Computed values

1. Rh2GaP (space group P21/c): r²SCAN interband ε2 at 3 eV 14, interband ε2 at 5 eV 10
2. BiCuIn4Se8 (space group R3m): r²SCAN+rVV10 interband ε2 at 0.5 eV 2.8, interband ε2 at 0.75 eV 1.4, interband ε2 at 1 eV 1.1, interband ε2 at 1.25 eV 1.5, interband ε2 at 1.5 eV 2.5, interband ε2 at 2 eV 5.3